Calculated properties

* amorphous HfO2 with 6.7 OH/nm², reaction SiH3(nBu) → SiH2(nBu)* + H* (with one of the surface's OH pulled off it and onto the Si in the product's settled form, so that the unit has no bond to the surface; SiH3(nBu) = butylsilane), surface cell area 1.19 nm²: HSE06-D3(BJ)//r2SCAN+rVV10 (remark: not checked against measurements; a product has no bond to the surface, and might desorb; one patch of a glass that a learned potential made) ΔE, separated reactants → adsorbed products, annealed surface -0.43 eV
* bare TiN(100) surface, tricarbonyl(trimethylenemethane)ruthenium adsorbed on a full inhibitor layer of dichlorodimethylsilane (bound by SiMe2Cl2 → SiC2H6Cl* + Cl*; 1.7 per nm²), less one molecule per cell,, surface cell area 1.78 nm²: rev-vdW-DF2//r2SCAN+rVV10 (remark: not checked against measurements; its electronic state is in doubt) adsorption energy of the intact molecule, negative when bound -0.90 eV
* bare Cu(111), reaction [C6H6N]* + Ta(NtBu)(NMe2)3 → NMe2* + [C6H6N]Ta(NtBu)(NMe2)2 (Ta(NtBu)(NMe2)3 = (tert-butylimido)tris(dimethylamido)tantalum) at a full inhibitor layer of aniline (bound by aniline → C6H6N* + ½ H2; 5.4 per nm²), 1.48 nm² cell, gas at 10 Pa: transition-state theory on optB88-vdW//r2SCAN+rVV10 (remark: not checked against measurements; a surface atom is drawn up, over an unknown barrier; an inhibitor lifts off the surface, over an unknown barrier; from a constrained structure, not a true saddle; the products lie above the transition state; with estimated vibrations) log10 of the site-normalized net reaction rate in s⁻¹ at 150 °C, with competing channels neglected -16.1, log10 of the site-normalized net reaction rate in s⁻¹ at 250 °C, with competing channels neglected -12.8, log10 of the site-normalized net reaction rate in s⁻¹ at 350 °C, with competing channels neglected -10.5
* methylated a-SiO2 slab modeling SiOCH, bearing 2.8 Si-CH3 groups and 1.4 OH groups per nm², reaction Mo(PhEt)2 → Mo(PhEt)* + PhEt (Mo(PhEt)2 = bis(ethylbenzene)molybdenum), A = 1.45 nm², P = 10 Pa: transition-state theory on ωB97M-V//r2SCAN+rVV10 (remark: not checked against measurements; one patch of a glass that a learned potential made; the slab may have a lower form) −kB d ln k_des/d(1/T) of the gaseous product at 250 °C 0.70 eV, common logarithm of k_des in s⁻¹ for the volatile product at 250 °C 11.0
* bare Ru(0001), reaction Rh(acac)3 → C15H20O6Rh* + H* (by C-H scission; Rh(acac)3 = tris(acetylacetonato)rhodium), 1.57 nm² cell: r2SCAN+rVV10 dTS(C–H) of the bond cleaved in the reaction 1.42 Å, lower bound for the imaginary normal-mode frequency of the first-order saddle point 766 cm-1, zero-point vibrational energy (ZPVE) correction to the transition-state energy vs separated reactants -0.27 eV
* clean (110) surface of tungsten, HfCl4 adsorbed on a full inhibitor layer of 1-octanethiol (bound by OctSH → C8H17S* + ½ H2; 6.1 per nm²), surface cell area 1.48 nm²: optB88-vdW//r2SCAN+rVV10 (remark: not checked against measurements) adsorption energy of the intact molecule, negative when bound -0.41 eV